Task: estimate the DFT (LDA) result for a nanosheet of Cd$_4$Te$_3$Se.
Answer: density of states within about 0.2 eV of the Fermi level 0.246 states/eV per atom

Q: What does PBEsol+D3 give for CdHg$_3$SeTe$_3$ in P4/mmm, tetragonal?
A: The density of states within about 0.2 eV of the Fermi level is 0.507 states/eV per atom.

Task: estimate the GFN1-xTB (tight binding) result for NbWS$_4$ in P$\bar{6}$m2, hexagonal ((0001) plane strained biaxially by -0.5%).
Answer: density of states within about 0.2 eV of the Fermi level 0.727 states/eV per atom, energy relative to the unstrained cell 0.389 meV/atom and mean in-plane stress, positive in tension -0.967 GPa

Q: What does DFT (LDA) give for YCoGe$_5$ in P4/mmm, tetragonal?
A: The density of states within about 0.2 eV of the Fermi level is 0.599 states/eV per atom.

Q: What does r²SCAN+rVV10 give for ZrTiSe$_4$ in P$\bar{3}$m1, trigonal?
A: The density of states within about 0.2 eV of the Fermi level is 0.135 states/eV per atom.

Q: What does optB86b-vdW give for HfTaSe4 in C2/m?
A: The density of states within about 0.2 eV of the Fermi level is 0.354 states/eV per atom.

Q: What does DFT-PBEsol give for SnGe$_9$ in Imm2, orthorhombic (remark: doubtful)?
A: The density of states within about 0.2 eV of the Fermi level is 0.030 states/eV per atom.

Q: What does DFT (LDA) give for Pt$_3$Cu$_3$Al$_2$ in R$\bar{3}$m, rhombohedral?
A: The density of states within about 0.2 eV of the Fermi level is 0.320 states/eV per atom.

Q: What does DFT-PBEsol give for IrCo$_2$Pt in C2/m, monoclinic?
A: The density of states within about 0.2 eV of the Fermi level is 1.284 states/eV per atom, the mean Fermi velocity is 3.124 10⁵ m/s, the spin polarisation near the Fermi level is -25.98 % and the largest spin moment on one atom is 1.727 μB.

Task: estimate the DFT-PBEsol result for WP2 in C2/m (-0.5% biaxial strain in the (010) plane).
Answer: density of states within about 0.2 eV of the Fermi level 0.267 states/eV per atom, energy relative to the unstrained cell 1.206 meV/atom and mean in-plane stress, positive in tension -2.639 GPa

Q: What does DFT (LDA) give for NbMoSe$_4$ in P$\bar{6}$m2, hexagonal ((0001) plane strained biaxially by -3.6%)?
A: The density of states within about 0.2 eV of the Fermi level is 0.546 states/eV per atom.

Task: estimate the DFT-PBEsol result for Co3PdSi4 in R3.
Answer: density of states within about 0.2 eV of the Fermi level 0.432 states/eV per atom

Q: What does DFT-PBE give for Ti$_3$Cr$_2$N$_5$ in C2/m, monoclinic ((010) plane strained biaxially by -0.8%)?
A: The density of states within about 0.2 eV of the Fermi level is 0.372 states/eV per atom, the spin polarisation near the Fermi level is -10.39 % and the largest spin moment on one atom is 2.338 μB.

Task: estimate the DFT (LDA) result for Sr in Im-3m.
Answer: density of states within about 0.2 eV of the Fermi level 0.995 states/eV per atom and resistivity times mean free path, ρλ (mean over directions) 28.11 10⁻¹⁶ Ω m²

Task: estimate the vdW-DF-C09 result for Ni$_2$Al in P$\bar{3}$m1, trigonal ((11$\bar{2}$0) plane strained biaxially by -1%).
Answer: density of states within about 0.2 eV of the Fermi level 0.527 states/eV per atom

Q: What does DFT-r2SCAN give for SnPtTe$_4$ in P2/m, monoclinic?
A: The density of states within about 0.2 eV of the Fermi level is 0.340 states/eV per atom.